Calculated properties

Crystal & Symmetry & System & Functional & Remark & Result \\
\hline
Cl$_6$InKZn & C2, monoclinic & - & HSE06 & - & calculated bandgap 5.2 eV \\
STeW & - & two-dimensional structure & vdW-DF-cx & - & CBM depth below vacuum 3.7 eV \\
Ag$_2$BaIn$_2$ & Cmme, orthorhombic & - & HSE12s & - & D(E) averaged from about 0.4 eV below to about 0.4 eV above E$_F$ 0.552 states/eV per atom \\
BiIn$_2$IrO$_8$ & Cmmm, orthorhombic & (010) slab, t$_{film}$ = 10.4 Å & r²SCAN+rVV10 & not the ground state & IP 6.5 eV \\
Sr3VSi2O8 & P-3m1 & neutral Si vacancy, 42-atom cell & r2SCAN & - & net spin magnetisation per cell 5 μB; max. atomic spin moment m$_s$ 1.275 μB \\
Al$_6$Ge$_4$PtY$_2$ & R$\bar{3}$m, rhombohedral & point defect $\mathrm{Zn_{Ge}}$ (7-fold site), 1 out of 16 & r2SCAN & - & unit-cell parameter a 4.179 angstrom; lattice parameter c 51.33 angstrom; average bond length at the dopant site (7 nearest neighbors) 2.685 angstrom; ΔV$_{atom}$/V$_{atom}$ -0.102 % \\
orthorhombic beryllium silicon nitride & Pna2$_1$, orthorhombic & point defect $\mathrm{Cl_{N}}$ (site 1 of 2), 3.12% Cl doping & HSE06 & - & calculated width of the largest electronic gap close to E$_F$ 3.445 eV; calculated E$_{LUMO}$ − E$_{HOMO}$ 2.757 eV \\
Ge$_3$La$_2$Rh$_4$Zn & P$\bar{4}$m2, tetragonal & neutral point defect $\mathrm{V_{La}}$, 30 atoms/cell & r²SCAN+SOC & - & D(E) averaged from about 0.4 eV below to about 0.4 eV above E$_F$ 0.531 states/eV per atom \\
AuCu$_5$ & P$\bar{6}$2m, hexagonal & (10$\bar{1}$0) slab, t$_{film}$ = 11.7 Å & r²SCAN+SOC & - & D(E) averaged from about 0.2 eV below to about 0.2 eV above E$_F$ 0.277 states/eV per atom \\
AuCuIn$_4$ & P4/mmm, tetragonal & - & r2SCAN & - & unit-cell parameter a 4.519 angstrom; lattice parameter c 6.524 angstrom; mass density 8.973 g/cm3; mean nearest-neighbour (NN) spacing 2.751 angstrom; Au–neighbour distance averaged over the 8 closest atoms 2.842 angstrom \\
Al$_2$Au$_4$CuMg & R$\bar{3}$m, rhombohedral & - & PET-OMAD-S (machine-learned potential) & - & bulk modulus B 121 GPa \\
GaScTa & P4/nmm, tetragonal & point defect $\mathrm{Si_{Ga}}$, 1 out of 8 & PBEsol & - & D(E) averaged from about 0.4 eV below to about 0.4 eV above E$_F$ 0.716 states/eV per atom \\
CrPdAs & Pnma & - & r²SCAN+rVV10 & - & total magnetic moment per atom 1.0 μB/atom \\
MgHgO2 & C2/c & (001) surface, 10.7 Å film & rSCAN & - & IP 6.1 eV \\
Ga$_4$IrPd$_3$Y$_2$ & P$\bar{4}$m2, tetragonal & point defect $\mathrm{Ag_{Ir}}$, 1 out of 4 & r2SCAN & - & substitutional energy 1.2 eV \\
O$_6$SnTa$_2$ & C2/m, monoclinic & - & LDA & doubtful: it includes the strain energy of another functional's geometry & formation energy -2.8 eV/atom \\
Cl$_4$HNa$_5$ & R$\bar{3}$m, rhombohedral & - & PET-OMat-S+D3(BJ) (machine-learned potential) & - & elastic stiffness coefficient c$_{44}$ 19.21 GPa; Poisson's ratio (Voigt–Reuss–Hill average) 0.232; polycrystalline longitudinal sound velocity 4.530 km/s; transverse elastic wave velocity in the polycrystal 2.675 km/s; Debye temperature Θ$_D$ from the average sound velocity 323.6 K \\
Sn3Ge4Si5 & P1 & neutral Ge vacancy (site 4 of 4), 24-atom cell & PBEsol & - & D(E) averaged from about 0.4 eV below to about 0.4 eV above E$_F$ 0.208 states/eV per atom \\
H$_6$KRuY & F$\bar{4}$3m, cubic & - & optB86b-vdW & - & calculated width of the largest electronic gap close to E$_F$ 2.238 eV; calculated E$_{LUMO}$ − E$_{HOMO}$ 2.238 eV \\
Zr4AlC3 & P63/mmc & neutral C vacancy (site 2 of 2), 48-atom cell, from the pure elements & r2SCAN & - & energy of formation 2.7 eV \\
MnNbO4 & I-4m2 & (100) surface, 5.8 Å film & PBEsol & - & surface formation energy 0.7 J/m² \\
Au$_5$Cu$_6$Ni & Cmmm, orthorhombic & (010) slab, t$_{film}$ = 5.8 Å & HSE06 & doubtful & D(E) averaged from about 0.2 eV below to about 0.2 eV above E$_F$ 0.275 states/eV per atom \\
Co$_4$CuTi & F$\bar{4}$3m, cubic & neutral point defect $\mathrm{Ti_{Cu}}$, 24-atom supercell, referenced to the pure elements & SevenNet-l3i5 (machine-learned potential) & - & energy of formation -1.5 eV \\
Sr$_2$Ta$_2$O$_7$ (strontium pyrotantalate) & C2/m, monoclinic & - & MACE-MPA-0 (machine-learned potential) & without LO-TO splitting & highest Γ-point phonon frequency 805 1/cm \\